First-principles data

compound & space group & system & functional & remark & result \\
\hline
LuB12 & Fm-3m & (001) surface, 11.1 Å film & MS1 & - & DOS within ~0.2 eV of EF 0.161 states/eV per atom \\
MgBeC & F-43m & - & SG4 & - & mean atomic volume 10 Å³/atom \\
Pt2CuIn4 & R-3m, No. 166 & silver dopant on a platinum site, 1 in 8 & optB88-vdW & - & DOS within ~0.4 eV of EF 0.430 states/eV per atom \\
Au5Cu3 & Cmmm & Cd substituting for Au (site 1 of 3), 1 in 20 & HSEsol & - & DOS within ~0.4 eV of EF 0.216 states/eV per atom \\
CaPd6In6 & C2/m, No. 12 & - & rev-vdW-DF2 & - & DOS within ~0.4 eV of EF 0.470 states/eV per atom \\
Pd2Pt6In & Imm2, No. 44 & - & SevenNet-0 (machine-learned potential) & - & shear sound speed (polycrystalline) 1.565 km/s; θD from the mean sound velocity 208.9 K \\
CuSnSbSe3 & P2_1/m, No. 11 & - & SevenNet-l3i5 (machine-learned potential) & without LO-TO splitting & highest optical phonon frequency at Γ 172 cm⁻¹ \\
Zr3RhCu2Al3 & P31m, No. 157 & neutral zirconium vacancy defect, 27-atom cell, from the pure elements & HSE06 hybrid DFT & doubtful: it includes the strain energy of another functional's geometry & ΔEf 3.9 eV \\
Cs2Se & Fdd2 & (010) surface, 4.8 Å film & DFT (PBEsol) & - & EA 1.1 eV \\
B19 TiAu & - & (100) face, 13.8 Å film & r2SCAN meta-GGA & - & surface energy per unit area 1.6 J m⁻² \\
Ti3VAl2N2 & P3m1, No. 156 & (11-20) face, 5.9 Å film & r2SCAN meta-GGA & - & average nearest-neighbour interatomic distance 2.137 Å; film thickness (nucleus to nucleus) 4.454 Å; shortest interatomic distance d_min 1.885 Å \\
BaMgZnGa2 & I-4m2, No. 119 & aluminum dopant on a gallium site, 10% Al & DFT-LDA & - & DOS within ~0.4 eV of EF 0.482 states/eV per atom \\
MnCo5 & P4/mmm & (110) surface, 6.9 Å film & r2SCAN meta-GGA & - & DOS spin polarization near EF -64.20 %; maximum site-projected spin moment 4.105 Bohr magnetons \\
MgY2S3 & I4/mmm, No. 139 & (001) face, 8.2 Å film & DFT (PBEsol) & - & DOS within ~0.2 eV of EF 0.504 states/eV per atom \\
LaVO3 & - & (100) film, about 8 Å thick & r2SCAN meta-GGA & not the ground state & magnetic moment per atom 0.4 μ_B/atom \\
Cs2S (cesium sulfide) & Pnma, No. 62 & neutral cesium vacancy defect (4-fold site), 48-atom cell, Cs-rich & optB88-vdW & doubtful: it includes the strain energy of another functional's geometry & ΔEf 2.5 eV \\
Cu5Si & Cm & neutral Si-on-Cu antisite (site 3 of 5), 36-atom cell & HSE06 hybrid DFT & - & DOS within ~0.4 eV of EF 0.216 states/eV per atom \\
Zn4RuO6 & R-3c, No. 167 & - & v2-sregTM & - & DOS spin polarization near EF -95.66 %; maximum site-projected spin moment 1.468 Bohr magnetons \\
CrPdAu2 & P4/mmm, No. 123 & neutral antisite gold on the palladium sublattice, 32-atom cell & r2SCAN+rVV10 & - & DOS within ~0.4 eV of EF 0.572 states/eV per atom; DOS spin polarization near EF 73.57 %; net μ_spin per cell 34.63 Bohr magnetons; maximum site-projected spin moment 3.904 Bohr magnetons \\
Ti2NbSi2 & P4/mbm & neutral Si vacancy, 30-atom cell & HSE06 hybrid DFT & - & DOS within ~0.4 eV of EF 0.448 states/eV per atom \\
Sc3S2 & R-3c, No. 167 & - & HSE06 hybrid DFT & - & DOS within ~0.2 eV of EF 0.548 states/eV per atom \\
CdZn3S2Te2 & P3m1, No. 156 & - & r2SCAN meta-GGA & - & calculated largest energy gap near the Fermi level 0.826 eV; calculated E_LUMO − E_HOMO 0.826 eV \\
VP2S6 & R3 & sheet, 1 layer & r2SCAN+D3(BJ) & - & cleavage energy Ecl 0.3 J m⁻² \\
SnGeSeTe & P3m1, No. 156 & iodine dopant on a selenium site (site 2 of 3), 1 in 9 & r2SCAN meta-GGA & - & a-axis length 4.205 Å; c 22.27 Å; mean dopant-site bond length (CN = 6) 3.242 Å; ΔV_atom/V_atom 1.230 % \\
LaZr2Sn & Cmcm, No. 63 & - & DFT (PBEsol) & - & DOS within ~0.2 eV of EF 1.211 states/eV per atom; GH 22.67 GPa; E_VRH 60.98 GPa; Poisson's ratio (Hill) 0.345; longitudinal sound velocity vl (polycrystalline) 3.736 km/s; shear sound speed (polycrystalline) 1.818 km/s \\
Lu4Hf3O12 & P-1, No. 2 & (001) face, 12.4 Å film & HSE06 hybrid DFT & - & EA 2.0 eV \\
In8PAs6Sb & Fmm2 & neutral Li interstitial, 32-atom cell, from the pure elements & DFT (PBEsol) & doubtful & ΔEf -0.4 eV \\
BZrN2Cl & I-4m2 & - & HSE06@PBE & - & calculated bandgap 4.0 eV \\
SrCuNiP2 & I-4m2, No. 119 & (100) face, 12.0 Å film & HSEsol & - & calculated bandgap 0.0 eV \\
CoPt5 & Cmmm, No. 65 & (010) face, 5.8 Å film & DFT (PBEsol) & - & magnetic moment per atom 0.6 μ_B/atom \\
YFe6Si6 & P6/mmm, No. 191 & tin dopant on a silicon site (site 2 of 3), 1 in 18 & r2SCAN meta-GGA & - & a-axis length 4.981 Å; c 7.995 Å; mean dopant-site bond length (CN = 6) 2.544 Å; ΔV_atom/V_atom 2.083 % \\
HfTi2Ga2 & P4/mbm, No. 127 & (100) face, 7.2 Å film & HSE06 hybrid DFT & doubtful: it includes the strain energy of another functional's geometry & surface energy per unit area 2.2 J m⁻² \\